DFT results

Compound  Space group  Case  Theory  Remark  Result
UKF₆(112̄0)  No. 148  11.5 Å film  LDA+U  -  ionization potential 9.1 eV
OsAcRb₂O₆  No. 225  point defect Cl_O, 4.17% Cl  PBEsol  -  density of states within about 0.4 eV of the Fermi level 0.499 states/eV per atom
CuCrBa₄F₁₂  No. 12  -  r2SCAN0  -  largest spin moment on one atom 2.879 μB
Y2PdGa2  C2/m  (010) surface, 8.6 Å film  r2SCAN+SOC  -  work function 3.6 eV
SbAsTe₃  No. 62  two-dimensional (2D) nanosheet, 2 layers  sX-LDA  -  ionization potential 5.1 eV
Al₂InP₂As(101̄0)  No. 186  10.4 Å film  HISS  -  calculated smallest direct gap 1.928 eV
D03 Fe₃Si  -  point defect Pt_Si, 1 in 8  vdW-DF2  -  substitution energy 1.1 eV
ScSi2TaO8  I-4  neutral Si vacancy (site 1 of 2), 48-atom cell  TASK  doubtful  calculated widest gap near the Fermi level 2.781 eV
TcUC₂(001)  No. 62  11.0 Å film  HSE06  -  density of states within about 0.2 eV of the Fermi level 0.627 states/eV per atom
NbTaAsP  No. 8  -  PBEsol  -  volume 16 Å³/atom
Ru₂MnAs(110)  No. 225  8.4 Å film  HSE06  -  work function 4.5 eV
Au₉Ti  No. 12  -  r2SCAN  -  density of states within about 0.2 eV of the Fermi level 0.417 states/eV per atom